Simulation summary

When PdSi in Pnma is calculated with PBEsol + non-self-consistent spin-orbit coupling on rescaled r²SCAN geometries, the bulk N(EF) is 0.261 states/(eV atom).